Simulation summary

| Formula | Symmetry | System | Functional | Result |
|---|---|---|---|---|
| Ga4SbAs3 | P-43m, no. 215 | (310) facet | r2SCAN+rVV10 | surface energy 0.9 J/m2 |
| Sn3RhCo3Ge3Te6 | R3, no. 146 | - | perturbation theory (r2SCAN) | electronic permittivity, as AMSET was given it 21.9 |